Calculated properties

## amorphous SiO2 with 4.1 OH per nm², band of the rock of CH3 bonded to C (mixed with the C-C stretch of CH3 bonded to C; the 2nd highest in wavenumber of 3 such; one mode per cell) at the reacting site after the step O-H* + SiMe3(OEt) → O-SiMe2(OEt)* + CH4, 1.5 nm² cell
DFT (PBEsol) results
remark: not checked against measurements; one small patch, and a learned potential made the glass; the product may have lower forms
surface-normal component of the infrared intensity per cell: 35 km/mol

## fully Cl-covered Si(111) surface (one terminal Cl per first-layer Si), band of the Si-Cl stretch of Cl bonded to Si (one mode per cell), 1.2 nm² surface cell
r2SCAN+rVV10 results
remark: not checked against measurements
surface-normal component of the infrared intensity per cell: 80 km/mol

## amorphous InGaZnO4 with 6.9 OH per nm², band of the O-H stretch of weakly hydrogen-bonded OH bonded to In and Zn (one mode per cell) at the reacting site after the step O-H* + O-SiH2(NEt2)* → (O)2SiH2* + HNEt2 (earlier: SiH2(NEt2)2 binds at O-H and loses NEt2 as HNEt2), 1.2 nm² cell
DFT (PBEsol) results
remark: not checked against measurements; one small patch, and a learned potential made the glass; the product may have lower forms; rough, from few k-points
in-plane IR intensity per cell (x + y): 400 km/mol

## hydroxylated alpha-Al2O3 (0001) carrying 15.3 × 10¹⁴ bridging OH/cm², band of the O-H stretch of OH bonded to two Al (3 modes per cell) at the reacting site after the step O-H* + (O)2MoF4* → (O)3MoF3* + HF (earlier: MoF6 binds at O-H and loses F as HF, then the grafted group loses F as HF to another O-H), 1.4 nm² surface cell
r2SCAN+rVV10 results
remark: not checked against measurements; the product may have lower forms
surface-normal component of the infrared intensity per cell: 40 km/mol

## bare Ir(111), band of the Al-Cl stretch of Cl bonded to Al (one mode per cell) at the reacting site after the step AlCl3 → AlCl2* + Cl*, 1.0 nm² cell
rev-vdW-DF2 results
remark: not checked against measurements; the product may have lower forms
surface-normal component of the infrared intensity per cell: 52 km/mol

## hydroxylated monoclinic HfO2(-111), with 2.3 terminal OH and 2.3 bridging OH per nm², band of the O-H stretch of OH bonded to Hf (one mode per cell) at the reacting site before the step O-H* + AlMe3 → O-AlMe2* + CH4, 1.3 nm² cell
rev-vdW-DF2 results
remark: not checked against measurements
surface-normal component of the infrared intensity per cell: 12 km/mol

## β-Si3N4(0001) with surface densities of 6.0 nm⁻² for NH2 and 6.0 nm⁻² for NH, band of the N-H stretch of weakly hydrogen-bonded NH bonded to Ru and Si (one mode per cell) at the reacting site after the step N-H* + Ru(EtCp)(dmpd) → N-Ru(EtCp)* + Hdmpd (dmpd = 2,4-dimethylpentadienyl), 1.5 nm² surface cell
DFT (PBEsol) results
remark: not checked against measurements; the product may have lower forms
surface-normal component of the infrared intensity per cell: 6.1 km/mol

## zincblende ZnS(110) surface with one H2S adsorbed per surface Zn atom and 1/3 of the molecules dissociated to SH + H, band of the free S-H stretch of hydrogen-bonded SH2 bonded to Zn (one mode per cell) at the reacting site before the step S-H* + HfCl4 → S-HfCl3* + HCl, 1.2 nm² surface cell
DFT (PBEsol) results
remark: not checked against measurements
surface-normal component of the infrared intensity per cell: 0.0 km/mol

## In2O3(111) (bixbyite, hydroxylated, 3.4 bridging OH/nm²), band of the bend of OH bonded to Hf and In (mixed with the Hf-O stretch of OH bonded to Hf and In; the lower in wavenumber of 2 such; one mode per cell) at the reacting site after the step O-H* + HfCl4 → O-HfCl3* + HCl, 1.8 nm² surface cell
DFT (PBEsol) results
remark: not checked against measurements; the product may have lower forms
surface-normal component of the infrared intensity per cell: 0.2 km/mol

## clean Mo(110), band of the C-H stretch of CH2 bonded to two Mo and O (the higher in wavenumber of 2 such; one mode per cell) at the reacting site after the step OMe* → H2C=O* + H* (earlier: OMe is adsorbed alone), 1.1 nm² surface cell
r2SCAN+rVV10 results
remark: not checked against measurements; the product may have lower forms
surface-normal component of the infrared intensity per cell: 0.0 km/mol